DFT results

r2SCAN+rVV10 predicts that a C atom (bonded to 3 H and C; one of 2 alike) of intact adsorbed acetone on clean m-HfO₂(1̄11) (areal coverage of 0.76 per square nanometer) (remark: a bond of the surface opens) has a d(C–H) of 1.09 Å, a bond length d(C-C) of 1.52 Å and a height h above the top non-H atom of the adsorbate-free slab of 2.2 Å.
r2SCAN+rVV10 predicts that a C atom (in C3H7O; bonded to H, O and 2 C) of reacted Ti(OiPr)4 (split into C9H21O3Ti (on O and Zr) and C3H7O (on Zr)) on bare monoclinic ZrO2(-111) (coverage 0.56 per nm²) (remark: other products may be lower) has a d(C–H) of 1.10 Å, a d(C–O) of 1.41 Å, a bond length d(C-C) of 1.52 Å and a height h above the top non-H atom of the adsorbate-free slab of 2.4 Å.
r2SCAN+rVV10 predicts that a C atom (bonded to H and 2 C; one of 3 alike) of intact adsorbed In(acac)3 on hydroxylated α-Al₂O₃ (0001) facet with bridge-bonded OH at a surface concentration of 15.3/nm² (areal coverage of 0.73 per square nanometer) has a d(C–H) of 1.08 Å, a C-C bond length (min) of 1.39 Å, a length of the longest carbon–carbon bond of 1.41 Å and a height h above the top non-H atom of the adsorbate-free slab of 3.4 Å.
r2SCAN+rVV10 predicts that a C atom (in C9H22O4V; bonded to 3 H and C; one of 6 alike) of the adsorbed product of the step O-H* + VO(OiPr)3 → O-V(OH)(OiPr)3* on (101) face of alpha-cristobalite SiO₂ carrying 4.9 hydroxyls per square nanometre as single silanols (areal coverage of 0.61 per square nanometer) (remark: the product may have lower forms) has a d(C–H) of 1.09 Å, a bond length d(C-C) of 1.51 Å and a height h above the top non-H atom of the adsorbate-free slab of 2.5 Å.
r2SCAN+rVV10 gives a C atom (in C5H7O2; bonded to 3 H and C; one of 2 alike) of reacted acetylacetone (enol) (split into C5H7O2 (on C) and H (on C)) on bare diamond(100) with an (2×1) reconstruction of symmetric dimers (areal coverage of 0.99 per square nanometer) (remark: other products may be lower) a d(C–H) of 1.09 Å, a bond length d(C-C) of 1.50 Å and a height h above the top non-H atom of the adsorbate-free slab of 2.3 Å.
r2SCAN+rVV10 predicts that a C atom (bonded to 3 H and Si; C-Si 1.86 Å) of intact adsorbed SiMe3(NMe2) on clean bixbyite In₂O₃(111) surface (areal coverage of 0.56 per square nanometer) has a d(C–H) of 1.09 Å and a height h above the top non-H atom of the adsorbate-free slab of 2.2 Å.
r2SCAN+rVV10 predicts that a C atom (bonded to 3 H and In; one of 3 alike) of intact adsorbed InMe3 on hydroxylated MgO(111) surface with 13.1 bridging OH groups per nm² (areal coverage of 1.09 per square nanometer) has a d(C–H) of 1.09 Å, a d(C–In) of 2.20 Å and a height h above the top non-H atom of the adsorbate-free slab of 3.0 Å.
r2SCAN+rVV10 predicts that a C atom (bonded to 2 H, N and C) of intact adsorbed (3-aminopropyl)triethoxysilane on clean Cu(111) (areal coverage of 0.67 per square nanometer) has a d(C–H) of 1.10 Å, a d(C–N) of 1.48 Å, a bond length d(C-C) of 1.51 Å and a height h above the top non-H atom of the adsorbate-free slab of 3.0 Å.